HSE06 run on tetragonal W-Hg compound W8Hg (space group I4/mmm), uniaxial strain ε = +1.2% along [001] finished: calculated band gap = 0.00 eV
HSE06 run on cubic niobium chromium carbide (NbCr3C4) (space group Pm-3m) finished: calculated band gap = 0.00 eV
HSE06 run on orthorhombic Al2Se3 (aluminum selenide) (space group Imm2) finished: calculated band gap = 2.50 eV; vs experiment: Al2Se3 (defect wurtzite, P63mc): band gap = 3.1 eV (300 K)
r2SCAN+D4 run on tetragonal copper silver chloride (Cu3AgCl4) (space group I-42m), -0.8% equibiaxial strain in (001) finished: calculated band gap = 0.80 eV
LAK run on monoclinic Ga2AlSbAs2 (space group Cm) finished: calculated band gap = 1.35 eV
HSEsol run on HfTiO4 (space group Pmn21) finished: calculated band gap = 3.01 eV; vs experiment: HfTiO4 (orthorhombic, Pbcn): optical gap = 3.42 eV (film, annealed, indirect allowed transition, XPS Hf:Ti 0.38:0.62, optical absorption)
HSE06 run on Mg2Cd3ZnTe6 (space group P-4m2) finished: calculated band gap = 2.11 eV
HSE06 run on orthorhombic Zr-Nb-Pd-Zn compound ZrNb2Pd3Zn6 (space group Imm2) finished: calculated band gap = 0.00 eV